First-principles data

compound, symmetry, case, functional, result
NaSrPd4(010) slab, Cmmm, another cut, LDA, specific surface energy 1.2 J/m²
HgInGaS4, I-4, -, r2SCAN+rVV10, theoretical density 5.16 g/cm³; E_hull (compound itself excluded from the hull) 26 meV/atom; cohesive energy 3.31 eV per atom